DFT results

Crystal  Space group  System  Functional  Calculated smallest direct gap [eV]
MgCd<sub>3</sub>S<sub>2</sub>Se<sub>2</sub>  #8  -1% biaxial strain in the (001) plane  HSE06@PBE  1.915